Calculated properties

Crystal; Symmetry; System; Theory; Remark; Surface energy referenced to the bulk and molecular H2 [J/m²]
lonsdaleite-type Sn; -; (0001) surface, 7.7 Å film, hydrogen-capped; DFT (PBE); -; 0.353
wurtzite SiGe; P63mc, no. 186; (10-10) surface, 6.8 Å film, hydrogen-capped; DFT (PBEsol); -; 0.238
SnSi2Ge3; P3m1, no. 156; (11-20) surface, 4.1 Å film, hydrogen-capped; PET-OMAD-S (machine-learned potential); -; 0.225
3C-SiC; -; (110) surface, 15.5 Å film, hydrogen-capped; PBE+D3; doubtful: it includes the strain energy of another functional's geometry; 0.074
diamond-cubic Ge; Fd-3m; (311) surface, 8.7 Å film, hydrogen-capped; DFT (PBE); -; 0.519
SnGe; Imm2, no. 44; (010) surface, 6.6 Å film, hydrogen-capped; DFT (PBE); -; 0.397
SnSi3; Pmma; (100) surface, 7.9 Å film, hydrogen-capped; DFT (PBEsol); -; 0.154
Sn2GeSi; C2/m, no. 12; (110) surface, 12.2 Å film, hydrogen-capped; PET-OMAD-S (machine-learned potential); -; 0.452
open-framework Si (Si24); Cmcm, no. 63; (001) surface, 12.7 Å film, hydrogen-capped; r2SCAN meta-GGA; -; 0.086
Si3Ge2Sn; Imm2, no. 44; (010) surface, 6.0 Å film, hydrogen-capped; DFT (PBEsol); -; 0.247
Ge5Si; Imm2, no. 44; (010) surface, 12.1 Å film, hydrogen-capped; optB88-vdW; doubtful: it includes the strain energy of another functional's geometry; 0.374
Si3GeSn2; P3m1, no. 156; (11-20) surface, 4.2 Å film, hydrogen-capped; revPBE; doubtful: it includes the strain energy of another functional's geometry; 0.192
GeSi3; Fmm2; (100) surface, 5.8 Å film, hydrogen-capped; DFT-LDA; -; 0.061
Ge5Sn; P3m1, no. 156; (11-20) surface, 6.2 Å film, hydrogen-capped; MACE-MPA-0 (machine-learned potential); -; 0.338
SiSn; P3m1, no. 156; (11-20) surface, 8.5 Å film, hydrogen-capped; PET-MAD-S 1.6 (machine-learned potential); -; 0.397
C; R-3, no. 148; (10-11) surface, 10.2 Å film, hydrogen-capped; DFT (PBEsol); -; -1.591
Ge3Si; P-4m2, no. 115; (100) surface, 5.9 Å film, hydrogen-capped; DFT-LDA; doubtful: it includes the strain energy of another functional's geometry; 0.144
SnGeSi4; Imm2, no. 44; (010) surface, 4.0 Å film, hydrogen-capped; DFT-LDA; doubtful: it includes the strain energy of another functional's geometry; 0.161
GeSi2; P3m1, no. 156; (11-20) surface, 3.9 Å film, hydrogen-capped; PET-OMat-S (machine-learned potential); -; 0.122
Sn2SiGe3; Cm; (010) surface, 4.2 Å film, hydrogen-capped; SevenNet-l3i5 (machine-learned potential); -; 0.500
Si5C; I-4m2; (100) surface, 3.6 Å film, hydrogen-capped; DFT (PBEsol); -; -0.137
Ge3Sn; P3m1, no. 156; (11-20) surface, 8.3 Å film, hydrogen-capped; PBEsol+D3(BJ); doubtful: it includes the strain energy of another functional's geometry; 0.535
Ge2Si; P3m1, no. 156; (11-20) surface, 7.9 Å film, hydrogen-capped; DFT (PBEsol); -; 0.286
SnSiGe2; Fmm2; (010) surface, 9.9 Å film, hydrogen-capped; PBE+D3; doubtful: it includes the strain energy of another functional's geometry; 0.572